crystal; space group; case; functional; remark; result
Ni2AuIn; P4/mmm, no. 123; -; vdW-DF3-opt2; -; average volume per atom 14.4 Å³/atom
Tl2SiCl6; Fm-3m; -; LDA; -; lowest ω_opt(Γ) (< 0 if imaginary) 37.50 cm⁻¹
Ba3Mg2Cu2Bi4; P-3m1, no. 164; -; LDA; doubtful: it includes the strain energy of another functional's geometry; enthalpy of formation -0.59 eV per atom
Tl2Ga2AlAs5; R3m, no. 160; -; HSE06; -; enthalpy of formation -0.24 eV per atom
In7PAs6; R3m, no. 160; +2% uniaxial strain along [11-20]; r²SCAN; -; lowest ω_opt(Γ) (< 0 if imaginary) 25.72 cm⁻¹
ZrSSe; P21/m, no. 11; -; optB86b-vdW; -; calculated smallest direct gap 0.785 eV
Li2BaGeSe2S2; Fmm2, no. 42; -; HSE06; -; lowest ω_opt(Γ) (< 0 if imaginary) 71.77 cm⁻¹
InCu; Cmcm, no. 63; -; HSE06; -; "D(E) averaged from about 0.2 eV below to about 0.2 eV above E_F 0.288 states/eV per atom; mean Fermi velocity ⟨v_F⟩ 12.27 10⁵ m/s"
LaMo2Si2C; P4/mmm, no. 123; -; PET-OMAD-S (machine-learned potential); -; enthalpy of formation -0.50 eV per atom
Mg3ZnO4; Pm-3m, no. 221; -; HSE06; -; calculated smallest direct gap 5.308 eV
Ti2RuCu; Fm-3m, no. 225; -; PBEsol; -; "stiffness matrix element C44 81.76 GPa; polarization-averaged intraband plasma energy 4.032 eV; directionally averaged resistivity–mean free path product 10.41 10⁻¹⁶ Ω m²; VRH Poisson's ratio 0.393"
ZnIn2Te2Se2; C2, no. 5; -; TASK; -; harmonic average of the effective mass of holes over crystal directions 0.316 m0
RbCdIrBr4Cl2; C2; -; HSE06; -; mean separation ⟨d⟩ between bromine and its 2 closest neighbors 2.633 Å
CdHg3ZnSe5; Imm2, no. 44; -; SOGGA11; -; "harmonic average of the effective mass of holes over crystal directions 0.189 m0; G_VRH 16.24 GPa; Hill Young's modulus E_H 42.53 GPa; VRH Poisson's ratio 0.310; isotropic aggregate V_P 3.043 km/s"
3R-TaS2; R3m, no. 160; -2% biaxial strain in the (0001) plane; rev-vdW-DF2; -; lowest ω_opt(Γ) (< 0 if imaginary) 235.2 cm⁻¹
CoPt2Cu; P4/mmm; -; WC; doubtful: it includes the strain energy of another functional's geometry; enthalpy of formation -0.11 eV per atom
InBr2Cl; P1, no. 1; -; rVV10; -; average volume per atom 30.0 Å³/atom
Ti4VC4; I4/m, no. 87; -; PET-OMat-S (machine-learned potential); -; enthalpy of formation -0.80 eV per atom
RhPt3Zn4; P4/mmm, no. 123; -; r²SCAN; -; "lattice parameter along the a axis 4.276 Å; lattice parameter c 6.062 Å; ρ 14.23 g/cm³; average nearest-neighbor distance ⟨d_NN⟩ 2.613 Å; shortest Zn–neighbor distance in the first coordination shell 2.605 Å; distance from Zn to its farthest first-shell neighbor 3.085 Å"
AuAsO4; C2/c, no. 15; -; r²SCAN; -; mean bond length between the As site and its 4 nearest neighbours 1.711 Å
CsMgAgS2; Cmme, no. 67; -; HISS+SOC; -; calculated VBM–CBM gap 3.75 eV
CaLaAuCu; P3m1, no. 156; on the lattice of CaLaIrCu; r2SCAN+SOC; -; "D(E) averaged from about 0.2 eV below to about 0.2 eV above E_F 0.872 states/eV per atom; mean Fermi velocity ⟨v_F⟩ 2.666 10⁵ m/s"
TaNb2Ge6; C222, no. 21; -; PBEsol; -; elastic-constant Debye temperature T_D 465.0 K
TiCr3Al2; P4/mmm; -; r²SCAN; doubtful; "isotropic aggregate V_S 4.389 km/s; elastic-constant Debye temperature T_D 592.7 K"